DFT results

## HfTiN2 (Pmmn), -3% (001) biaxial strain, out-of-plane dimension fixed
r²SCAN results
density of states within about 0.2 eV of the Fermi level: 0.328 states/eV per atom
energy relative to the unstrained cell: 43.35 meV/atom
mean in-plane stress, positive in tension: -23.26 GPa

## AgPbAs (P42/mmc), P = 1.5 GPa
GGA-PBEsol results
density of states within about 0.2 eV of the Fermi level: 0.270 states/eV per atom